Computed values

InAl$_{7}$N$_{8}$ [Cm, No. 8], Pd replacing In (Pd$_{In}$), chemically ordered alloy / r²SCAN / distance from the Pd atom to its nearest neighbour, N (charge -1): 2.14 Å / displacement of the Pd atom from the lattice site (charge -1): 0.09 Å / distance from the Pd atom to its nearest neighbour, N (charge -2): 2.10 Å / displacement of the Pd atom from the lattice site (charge -2): 0.38 Å / distance from the Pd atom to its nearest neighbour, N (charge -3): 2.14 Å / displacement of the Pd atom from the lattice site (charge -3): 0.48 Å
ScAl$_{7}$N$_{8}$ [Cm, No. 8], Pd replacing Al (Pd$_{Al}$), ordered compound, not a random alloy, Wyckoff site 2a, 4 × N at d$_{avg}$ = 1.91 Å / r²SCAN / distance from the Pd atom to its nearest neighbour, N (charge +2): 1.95 Å / displacement of the Pd atom from the lattice site (charge +2): 0.32 Å / distance from the Pd atom to its nearest neighbour, N (charge -1): 2.15 Å / displacement of the Pd atom from the lattice site (charge -1): 0.15 Å / distance from the Pd atom to its nearest neighbour, N (charge -2): 2.15 Å / displacement of the Pd atom from the lattice site (charge -2): 0.31 Å